Calculated properties

Q: What does r2SCAN meta-GGA give for a Ga atom (bonded to 4 O; 3.45 Å from the defect) at an O vacancy holding one H (charge -1; as H on metal; the missing O was bonded to 2 In and 1 Ga; nearest metals Ga at 2.0 Å, In at 2.6 Å, In at 2.9 Å, Ga at 2.9 Å and Zn at 3.3 Å) in low-density amorphous InGaZnO$_{4}$ (5.53 g/cm³) (remark: such values missed their lab check; a learned potential made the glass; metals trap two of the electrons, and in HSE06 such forms are almost never as stable as charge +1)?
A: The ⁷¹Ga NMR quadrupolar coupling parameter C_Q is 10.1 MHz and the EFG tensor asymmetry is 0.72.

Q: What does r²SCAN-D4//ωB97X-D3(BJ) give for the gas-phase dissociative ionization e⁻ + Nb(NtBu)H2 → Nb(NtBu)H⁺ + H + 2 e⁻ (remark: not checked against measurements)?
A: The E$_{th}$ (thermochemical, 0 K) is 9.54 eV.

Task: estimate the ωB97M-V//ωB97X-D3(BJ) result for the gas-phase reaction HfCl4 + Si(NH2)(OSiH3)3 → Hf(NHSi(OSiH3)3)Cl3 + HCl (second reactant: a molecular model of an amino group on oxide; surface modeled: silicon oxynitride) (remark: not checked against measurements; the pair has a much lower bound form, so the molecule may stay on the site instead; the new group bends back onto the metal, which a surface may not allow).
Answer: enthalpy of reaction at 298 K 21.1 kJ/mol, ΔG$_{r}$ at 1 bar and 100 °C 41.5 kJ/mol, ΔG$_{r}$ at 1 bar and 200 °C 47.2 kJ/mol, ΔG$_{r}$ at 1 bar and 300 °C 52.8 kJ/mol and ΔG$_{r}$ at 1 bar and 400 °C 58.3 kJ/mol

Q: What does r²SCAN+rVV10 give for an inhibitor layer of (dimethylamino)trimethylsilane (bound by SiMe3(NMe2) + H* → SiC3H9* + C2H7N) on α-cristobalite SiO$_{2}$(101) surface with a single-silanol density of 4.9 nm⁻² (1.63 nm² slab cell, inhibitor loading 0.6 molecules/nm²)?
A: The slab highest occupied molecular orbital (HOMO) energy, E − E$_{vac}$ is -7.34 eV and the E$_{LUMO}$ of the slab relative to E$_{vac}$ is -1.37 eV.

Task: estimate the rev-vdW-DF2//r²SCAN+rVV10 result for the reaction Cl* + H* → HCl(g) (recombinative desorption) at neighbouring atoms of two dimers in one row (Ge-Cl and Ge-H) on (001)-(2×1) surface of Si with a Ge surface layer one atom thick, clean away from the reaction site (2.36 nm² simulation cell) (remark: r2SCAN+rVV10 missed its lab check on barriers).
Answer: activation energy barrier (E$_{a}$) 1.11 eV, reverse reaction barrier relative to the adsorbed product state 0.01 eV and energetic span δE, max(E$_{j}$ − E$_{i}$) with state j after state i, desorption included 1.50 eV

Q: What does r²SCAN+rVV10 give for polar orthorhombic (Pca21) ZrO2 with Y on 6.25% of the cation sites and Nb on 6.25% of the cation sites ((001) film at 0% biaxial strain, one quasi-random Zr28Y2Nb2O64 cell)?
A: The mean atomic charge of Y from Bader analysis is 2.25 e, the mean atomic charge of Zr from Bader analysis is 2.69 e, the mean atomic charge of Nb from Bader analysis is 2.88 e and the mean atomic charge of O from Bader analysis is -1.34 e.

Task: estimate the HSE06 at r²SCAN's lattice result for interstitial H in zinc-blende GaP (space group F-43m) (charge -1, C3v symmetry, local vibrational mode: the highest of 2, mainly a stretch of Ga-H) (remark: rough, as the stretch pulls hard on its neighbours).
Answer: harmonic wavenumber for a supercell of 64 lattice sites with single-k-point sampling 1290 cm⁻¹

Task: estimate the r²SCAN+rVV10 result for an F atom (bonded to W; F-W 1.95 Å; one of 2 alike) of intact adsorbed WF6 on clean C54-TiSi$_{2}$(001) (adsorbed at a surface density of 0.64 × 10¹⁴ per cm²) (remark: the thin slab distorts; the surface is metastable, as it has a lower form; at best metastable, as a reacted form is lower).
Answer: height along the surface normal, measured from the adsorbate-free slab's topmost heavy atom 2.4 Å

Q: What does HSE06 on r²SCAN geometries give for a Ga atom (bonded to 4 O at 1.83 to 1.89 Å) in amorphous Ga$_{2}$O$_{3}$ (non-defective cell, melt-quench realization 1) (remark: such values missed their lab check; a learned potential made the glass)?
A: The ⁷¹Ga NMR quadrupolar coupling parameter C_Q is -8.2 MHz.

Q: What does r²SCAN with HSE06 band edges + a hydrogenic model with r²SCAN's band mass give for As at the Sr position in cubic STO (optimal growth conditions for doping, As at 0 eV and Sr at -5.09 eV on a chemical-potential scale where the pure elements are 0) (remark: not checked against measurements)?
A: The formation energy at the VBM for charge state 0 is 1.54 eV.

Q: What does LAK on r²SCAN geometries give for a Zn atom (bonded to 4 O; to 5 O without the defect; 2.50 Å from the defect) at interstitial H (charge +1; as a hydroxyl; nearest metals Ga at 2.4 Å, Zn at 2.5 Å, In at 2.5 Å, Zn at 2.7 Å and In at 2.7 Å) in amorphous In-Ga-Zn oxide (In:Ga:Zn = 4:2:3) (remark: such values missed their lab check; a learned potential made the glass)?
A: The ⁶⁷Zn NMR quadrupolar coupling parameter C_Q is 18.2 MHz.

Task: estimate the G0W0@r²SCAN + r²SCAN relaxation energies result for As on Ca's site in CaF2 (space group Fm-3m) (remark: an unsure finite-size correction; the host's gap may be too narrow; not converged with the cell's size; not checked against measurements).
Answer: transition level ε(+3/+1) measured from the VBM 3.26 eV and transition level ε(−3/−4) measured from the VBM 9.57 eV